Ga₄TiIr₅O₂₀ [Cmmm, #65] / r²SCAN / enthalpy of formation: -1.5 eV atom⁻¹
pyrochlore Y2Ge2O7 [Fd-3m] / PBEsol / enthalpy of formation: -2.7 eV atom⁻¹